Calculated properties

PBEsol gives the InSbSe2(11-20) surface in #166 (18.7 Å thin film) a surface energy of 0.39 J/m2.
HSE06 gives the Ti3Ir2Pd(110) surface in #123 (8.1 Å thin film) (remark: doubtful: it includes the strain energy of another functional's geometry) a surface energy of 1.99 J/m2.